Calculated properties

r²SCAN run on TiV2H in P4/nmm finished: density = 5.37 g/cm³, energy above competing phases = 56 meV/atom, cohesive energy = 4.24 eV/atom, states at Fermi level = 0.95 per eV per atom
optB86b-vdW run on lutetium gold oxide LuAuO in P4/nmm, no. 129 finished: magnetic moment = 0.00 μB per atom
PBE run on PuScNi3Ga in P-3m1 finished: formation energy = -0.48 eV per atom
r²SCAN run on iron palladium silicide Fe2PdSi in F-43m, no. 216 finished: volume = 12.6 Å³ per atom
HSE06 run on Cs-Pb-Sn compound Cs4Pb2Sn7 in Imm2, no. 44 finished: theoretical band gap = 1.35 eV
r²SCAN run on cesium cobalt oxide Cs2Co2O5 in R-3c, no. 167 finished: density = 3.87 g/cm³, cohesive energy = 4.13 eV/atom
r2SCAN+rVV10 run on rubidium thallium bromide RbTlBr2 in R-3m, no. 166 finished: magnetic moment = 0.00 μB per atom
PBE run on neodymium gold germanide NdAuGe in P6_3mc, no. 186 finished: formation energy = -0.84 eV per atom
r²SCAN run on sodium platinum antimonide Na3PtSb in P2_13, no. 198 finished: formation energy = -0.37 eV per atom
an optimally tuned hybrid with spin-orbit coupling run on Cs2ThCl6 in Fm-3m finished: theoretical band gap = 8.57 eV
HSE06 run on Li2Al2SeSCl4 in P-1, no. 2 finished: theoretical band gap = 4.44 eV
r2SCAN+U run on rubidium iron fluoride Rb3FeF5 in P4/mmm, no. 123 finished: largest atomic moment = 3.45 μB, magnetisation = 0.00 T, lead of parallel spins over the best other order = -27 meV per magnetic atom